First-principles data

| crystal | system | method | remark | gallium-71 quadrupolar coupling C_Q [MHz] |
|---|---|---|---|---|
| non-crystalline InGaZnO4 | Ga atom (bonded to 5 O; 2.88 Å from the defect) at interstitial H (charge -1; as H on metal; nearest metals Ga at 1.8 Å, In at 2.0 Å, Ga at 2.9 Å, In at 2.9 Å and In at 3.0 Å) | HSE06 on r2SCAN geometries | such values missed their lab check; a learned potential made the glass; usually not the lowest form at this charge; the sign means little, as η is near 1 | 18.3 |